DFT results

manganese iron fluoride (MnFeF$_5$) (C2/c, no. 15) was studied in r²SCAN+U and HSE06, where its strongest infrared line wavenumber equals 544 1/cm, its intensity of the strongest infrared line equals 702 km/mol, its combined IR intensity of all vibrational modes equals 2413 km/mol and its maximum polar LO phonon wavenumber equals 674 1/cm.
Within DFT-r2SCAN, orthorhombic CuTa$_2$O$_6$ (Pmmm, no. 47) (at 300 kelvin) is found to have an ω at 50% κ$_{ph}$ accumulation of 75 1/cm and an ω at 90% κ$_{ph}$ accumulation of 135 1/cm.
ordered CuAlTe$_{0.5}$Se$_{1.5}$ (C2, no. 5) was studied in DFT-r2SCAN (remark: signs depend on the cell's orientation), where its electro-optical coefficient r43 equals 1.06 pm/V, its electro-optical coefficient r63 equals 0.91 pm/V, its electro-optical coefficient r32 equals 0.88 pm/V, its electro-optical coefficient r52 equals 0.76 pm/V, its electro-optical coefficient r41 equals 0.70 pm/V and its electro-optical coefficient r22 equals 0.68 pm/V.
BaMo$_2$(P$_2$O$_7$)$_2$ (C2/c, no. 15) was studied in r²SCAN+U, where its vibrational Helmholtz free energy at 50 K equals 92 meV atom⁻¹, its vibrational Helmholtz free energy at 100 K equals 90 meV atom⁻¹, its vibrational Helmholtz free energy at 200 K equals 82 meV atom⁻¹, its vibrational Helmholtz free energy at 298 K equals 67 meV atom⁻¹, its vibrational Helmholtz free energy at 600 K equals -9 meV atom⁻¹ and its vibrational Helmholtz free energy at 1000 K equals -162 meV atom⁻¹.
Li2CdSnS4 (Pmn21) (at 300 K) was studied in DFT-r2SCAN, where its cubic anharmonicity of the forces at classical thermal amplitudes as a percentage of the harmonic term equals 22, its percent of heat-carrying phonon scattering due to four-phonon processes equals 12 and its percent of lattice heat conduction due to interband phonon tunneling equals 2.
MnV(PO$_4$)$_2$F$_2$ (P$\bar{1}$, no. 2) (at 600 kelvin) was studied in r²SCAN+U, where its median speed of the phonons responsible for heat conduction along the hardest heat-flow direction equals 1.9 km s⁻¹ and its median heat-carrier lifetime in the least thermally conductive direction equals 2.4 ps.
calcium molybdenum nitride (Ca$_2$MoN$_3$) (P$\bar{1}$, no. 2) was studied in DFT-r2SCAN, where its specific heat at constant volume at 298 K equals 0.539 J/(g K).
calcium iridium oxide (Ca$_4$IrO$_6$) (R$\bar{3}$c, no. 167) was studied in DFT-r2SCAN, where its minimum iridium–oxygen bond distance d$_{min}$ equals 2.03 Å and its minimum calcium–oxygen bond distance d$_{min}$ equals 2.32 Å.
Within DFT-r2SCAN, barium zirconium oxide (Ba$_2$Zr$_3$O$_8$) (C2/m, no. 12) is found to have a Ba root mean square displacement (1D RMSD) at 0 K of 0.037 Å, a Zr root mean square displacement (1D RMSD) at 0 K of 0.035 Å and an O root mean square displacement (1D RMSD) at 0 K of 0.057 Å.
Within DFT-r2SCAN, strontium indium gallium oxide (Sr$_2$InGaO$_5$) (Cmc2$_1$, no. 36) is found to have a Sr root mean square displacement (1D RMSD) at 0 K of 0.039 Å, an In root mean square displacement (1D RMSD) at 0 K of 0.033 Å, a Ga root mean square displacement (1D RMSD) at 0 K of 0.037 Å and an O root mean square displacement (1D RMSD) at 0 K of 0.057 Å.
strontium indium gallium sulfide (Sr$_2$InGaS$_5$) (Cmc2$_1$, no. 36) was studied in DFT-r2SCAN, where its minimum gallium–sulfur bond distance d$_{min}$ equals 2.23 Å, its minimum indium–sulfur bond distance d$_{min}$ equals 2.50 Å and its minimum strontium–sulfur bond distance d$_{min}$ equals 2.98 Å.
Hole transport in strontium titanium oxide (SrTiO$_3$) (P2$_1$/m, no. 11) was studied in r²SCAN + spin-orbit coupling, where its Seebeck coefficient at 600 K and a carrier concentration of 1e+18 cm⁻³ equals 784 μV K⁻¹, its Seebeck coefficient at 600 K and a carrier concentration of 1e+19 cm⁻³ equals 585 μV K⁻¹, its Seebeck coefficient at 600 K and a carrier concentration of 1e+20 cm⁻³ equals 387 μV K⁻¹ and its Seebeck coefficient at 600 K and a carrier concentration of 1e+21 cm⁻³ equals 194 μV K⁻¹.